Computed values

Formula & Case & Theory & Remark & Result \\
\hline
amorphous In-Ga-Zn oxide (In:Ga:Zn = 2:1:1) & O atom (bonded to 4 In; 3.39 Å from the defect) at an O vacancy holding one H (charge +1; as H on metal; the missing O was bonded to 1 In, 2 Ga and 1 Zn; nearest metals Ga at 1.8 Å, Zn at 1.8 Å, In at 2.2 Å, Ga at 2.9 Å and In at 3.7 Å) & LAK on r²SCAN geometries & such values missed their lab check; a learned potential made the glass & NQCC C_Q for ¹⁷O 2.80 MHz \\
Ga$_{2}$O$_{3}$ in the amorphous phase & O atom (bonded to 2 Ga at 1.76 to 1.78 Å), defect-free, quenched sample 5 & LAK on r²SCAN geometries & such values missed their lab check; a learned potential made the glass & NQCC C_Q for ¹⁷O -5.83 MHz \\
amorphous ternary oxide containing indium and gallium in a mole ratio of 1 to 2 & O atom (bonded to 3 Ga at 1.81 to 1.99 Å), defect-free, quenched sample 6 & r²SCAN with semicore states & such values missed their lab check; a learned potential made the glass & NQCC C_Q for ¹⁷O 3.14 MHz \\
amorphous Ga-Zn oxide (Ga:Zn = 5:1) & O atom (bonded to 3 Ga; 3.73 Å from the defect) at interstitial H (charge -1; as a hydroxyl; nearest metals Zn at 2.3 Å, Ga at 2.3 Å, Ga at 2.4 Å, Ga at 2.7 Å and Ga at 3.0 Å) & r2SCAN meta-GGA & such values missed their lab check; a learned potential made the glass; metals trap two of the electrons; includes a lasting rearrangement of the glass & NQCC C_Q for ¹⁷O 5.32 MHz; asymmetry parameter η of the electric field gradient tensor 0.55 \\
a-InGaZnO (In:Ga:Zn = 1:1:4) & O atom (bonded to 4 Zn at 1.96 to 2.13 Å), defect-free, quenched sample 5 & r²SCAN with semicore states & such values missed their lab check; a learned potential made the glass & NQCC C_Q for ¹⁷O 3.35 MHz \\
amorphous In-Ga-Zn oxide (In:Ga:Zn = 2:1:3) & O atom (bonded to 2 In and 2 Zn; 2.57 Å from the defect) at an O vacancy holding one H (charge +1; as H on metal; the missing O was bonded to 3 In and 1 Zn; nearest metals In at 2.0 Å, Zn at 2.3 Å, In at 2.4 Å, In at 2.5 Å and Zn at 2.8 Å) & LAK on r²SCAN geometries & such values missed their lab check; a learned potential made the glass; the sign means little, as η is near 1 & NQCC C_Q for ¹⁷O -1.78 MHz \\
amorphous In-Ga-Zn oxide (In:Ga:Zn = 1:4:1) & O atom (bonded to 1 In and 2 Ga; 3.96 Å from the defect) at interstitial H (charge +1; as a hydroxyl; nearest metals Ga at 2.5 Å, Ga at 2.6 Å, Ga at 2.6 Å, Ga at 3.1 Å and Ga at 3.2 Å) & LAK on r²SCAN geometries & such values missed their lab check; a learned potential made the glass & NQCC C_Q for ¹⁷O 4.14 MHz \\
a-InGaZnO (In:Ga:Zn = 5:1:3) & O atom (bonded to 3 In at 2.05 to 2.21 Å), defect-free, quenched sample 6 & r²SCAN with semicore states & such values missed their lab check; a learned potential made the glass & NQCC C_Q for ¹⁷O 5.90 MHz \\
amorphous ternary oxide containing indium and zinc in a mole ratio of 1 to 5 & O atom (bonded to 4 Zn; 3.19 Å from the defect) at interstitial H (charge -1; as a hydroxyl; nearest metals Zn at 2.4 Å, Zn at 2.6 Å, Zn at 2.7 Å, Zn at 2.9 Å and Zn at 3.0 Å) & LAK on r²SCAN geometries & such values missed their lab check; a learned potential made the glass; it may ionize in a larger cell; metals trap two of the electrons, and in HSE06 such forms are almost never as stable as charge +1 & NQCC C_Q for ¹⁷O 1.70 MHz \\
InGaZnO$_{4}$ in the amorphous phase & O atom (bonded to 2 In and 2 Zn; 2.49 Å from the defect) at an O vacancy holding one H (charge -1; as H on metal; the missing O was bonded to 1 In and 2 Ga; nearest metals Ga at 1.7 Å, Ga at 1.8 Å, In at 2.4 Å, Zn at 2.8 Å and Zn at 3.2 Å) & HSE06 on r²SCAN geometries & such values missed their lab check; a learned potential made the glass; metals trap two of the electrons, and in HSE06 such forms are almost never as stable as charge +1 & NQCC C_Q for ¹⁷O 1.97 MHz \\
amorphous ternary oxide containing indium and gallium in a mole ratio of 1 to 5 & O atom (of a hydroxyl; neighbours Ga at 1.98 Å (which has 6 O), In at 2.23 Å (7 O); H at 0.964 Å; 0.96 Å from the defect) at interstitial H (charge -1; as a hydroxyl; nearest metals Ga at 2.6 Å, In at 2.7 Å, Ga at 2.8 Å, Ga at 3.1 Å and Ga at 3.2 Å) & r2SCAN meta-GGA & such values missed their lab check; a learned potential made the glass; metals trap two of the electrons, and in HSE06 such forms are almost never as stable as charge +1; includes a lasting rearrangement of the glass & NQCC C_Q for ¹⁷O -7.33 MHz; asymmetry parameter η of the electric field gradient tensor 0.69 \\
In$_{2}$O$_{3}$ in the amorphous phase & O atom (bonded to 4 In; 3.77 Å from the defect) at interstitial H (charge +1; as a hydroxyl; nearest metals In at 2.4 Å, In at 2.4 Å, In at 2.5 Å, In at 2.7 Å and In at 3.5 Å) & LAK on r²SCAN geometries & such values missed their lab check; a learned potential made the glass; the structure isn't a minimum in HSE06 & NQCC C_Q for ¹⁷O -0.95 MHz \\